{"formula": "aphthitalite (tripotassium sodium disulfate)", "xc": "HSE06, on the structure from r²SCAN", "ion-clamped dielectric constant from the HSE06 hybrid functional": 2.23}
{"formula": "PbCl2-type thorium disulphide", "xc": "DD-r²SCANH with spin-orbit coupling", "DD-r2SCANH minimum direct gap minus fundamental gap [eV]": 0.00}
{"formula": "RbNaBr2", "sg": "R-3m", "xc": "r²SCAN", "average volume per atom [Å^3/atom]": 33.3}
{"formula": "cesium tetrafluoroantimonate (CsSbF4)", "sg": "Pmmn", "xc": "the Bethe-Salpeter equation (on r²SCAN's bands)", "lowest singlet exciton binding energy from the Bethe–Salpeter equation [eV]": 2.518, "energy separation from S1 to the first bright excitonic state [meV]": 0.000, "offset above S1 of the lowest singlet exciton that is not optically dark [meV]": 0.000, "total oscillator strength f_tot of the first bright exciton [per nm³]": 1.24, "oscillator strength f of the lowest-energy bright exciton, maximized over light polarization [per nm³]": 3.7, "exciton singlet–triplet splitting [meV]": 1701.4}